clean β-Si3N4(0001) surface, F atom (bonded to C; F-C 1.30 Å; one of 2 alike) of intact adsorbed hexafluorobutadiene, θ = 0.67 nm⁻²
functional: r²SCAN on r²SCAN+rVV10 geometries
remark: the surface is metastable, as it has a lower form; at best metastable, as a reacted form is lower
Bader charge of F (ground state): -0.63 e
range of the initial-state F 1s shifts over the like atoms (highest less lowest): 0.06 eV

the product complex of the gas-phase protolysis Al(CH3CH(CH3)O)(CH3)2 + CH3C(O)OH → Al(CH3C(O)O)(CH3)2 + CH3CH(CH3)OH, singlet
functional: PW6B95-D3(BJ)//ωB97X-D3(BJ)
remark: not checked against measurements
enthalpy at 298 K relative to the separated reactants: -151.9 kJ/mol

β-Ga2O3 in C2/m, N-on-O substitution neighboring an O-site vacancy, first O site 4-coordinate by Ga, mean 2.01 Å, second O site 4-coordinate by Ga, mean 2.01 Å, spin-only moments 1 μB (charge +2) and 0 μB (charge +1), charge +2 in a higher-lying local minimum
functional: HISS
remark: this method missed its lab check
transition level above valence band (+2/+1): 1.75 eV
transition level below conduction band (+2/+1): 3.65 eV

the reaction WH2Cp2(g) + 4/3 (CH3)2NNH2(g) → W(s) + 2 cyclo[CH2CH2CH2CHCH](g) + 4/3 CH3NCH2(g) + 2/3 N2(g)
functional: CCSD(T) with measured sublimation enthalpies
reaction enthalpy at 298 K: -2.15 eV

a-In–Ga–Zn–O with cation ratio In:Ga:Zn = 1:1:2, Ga atom (with a share of the trapped electrons; neighbours O at 1.87, 1.89 and 1.94 Å; nearest metal Zn at 2.34 Å; 2.52 Å from the defect) at interstitial H (charge -1; as a hydroxyl; nearest metals Ga at 2.3 Å, Zn at 2.5 Å, Ga at 2.5 Å, Ga at 2.8 Å and Zn at 3.0 Å)
functional: r²SCAN ΔSCF
remark: not checked against measurements; a learned potential made the glass; metals trap two of the electrons, and in HSE06 such forms are almost never as stable as charge +1; includes a lasting rearrangement of the glass; without the cell's charged background, about 0.2 eV higher per unit of positive charge
core-level Ga 2p binding-energy shift (relative to its element's mean in the defect-free film): -0.74 eV

hydroxylated (111)-oriented slab of bixbyite In2O3 with 3.4 bridged OH groups per nm², C atom (in C8H25HfN4; bonded to 3 H and N; one of 8 alike) of reacted Hf(NMe2)4 (turned into C8H25HfN4 (with H from the slab, on In and O)), θ = 0.56 nm⁻²
functional: r²SCAN on r²SCAN+rVV10 geometries
remark: other products may be lower
Bader charge of C (ground state): 0.40 e
Bader charge of C (with the core hole, counting its charge): -0.74 e
adsorbate's gain of Bader electrons with the core hole (which overstates the charge transfer): 0.14
range of the initial-state C 1s shifts over the like atoms (highest less lowest): 0.51 eV

transport of a substitutional Ti atom with an accompanying vacancy on the Rh sublattice along the Σ3 (112)[1-10] symmetric tilt grain boundary of CsCl-prototype RhAl
functional: DFT-r2SCAN
remark: not checked against measurements; not relaxed in its magnetic state
segregation energy from the same defect in bulk RhAl (negative if bound): -0.96 eV

Cd-substituted wurtzite ZnS (50% cation-site substitution), fully relaxed, single Zn24Cd24S48 SQS
functional: DFT-PBEsol
remark: not checked against measurements
lattice constant a: 3.950 Å
lattice constant c: 6.454 Å